Calculated properties

1. HfSi2 in Fddd, (100) surface: DFT-r2SCAN workfunction 4.01 eV [experiment: HfSi2 (Cmcm): work function = 4.51 eV (298 K)]
2. SiB₄O₈ in I4̄2m: DFT-HSE06 computed E_gap 7.33 eV
3. SnGeSi₂ in I4̄2d: DFT-r2SCAN ΔEf 0.10 eV atom⁻¹
4. CsMgH3 in Pnma: DFT-r2SCAN mass per unit volume 2.32 g/cm3, formation energy ΔEcp relative to the most competing phases 67 meV per atom, cohesive energy 2.15 eV atom⁻¹
5. fergusonite PrNbO₄: DFT-HSE06 ΔEf -3.22 eV atom⁻¹
6. AgAlSi₂As₄ in I4̄, temperature: 300: Boltzmann equation in PET-MAD, on a structure that the potential relaxed and DFT didn't relative coherence contribution to the lattice thermal conductivity at 300 K (BTE, machine-learned potential) 1.34 %, four-phonon scattering rate normalized to the total rate for heat-carrying phonons at 300 K (BTE with MLP force constants) 12.8 %, Λ50 at 300 K (phonon BTE, MLIP) 95.4 nm, 300 K lattice thermal conductivity (LTC) along a from the Peierls–Boltzmann equation using a machine-learned potential 8.22 W/m·K, κph,b (300 K, MLIP + BTE) 8.22 W/m·K, c-axis phonon thermal conductivity κph at T = 300 K (Boltzmann transport equation, MLFF) 5.98 W/m·K
7. YPd₃S₄ in Pm3̄n: DFT-r2SCAN computed E_gap 0.00 eV
8. Sc2SnSbTe2 in P-4m2: r2SCAN+rVV10 atomic volume 25.0 Å^3/atom